Computed values

orthorhombic sodium vanadium selenide (Na3VSe4) in P212121 | r²SCAN+rVV10 | net spin moment 0.00 μB/atom
UPt7Hg2 in C2/m | DFT (r2SCAN) | net spin moment 0.00 μB/atom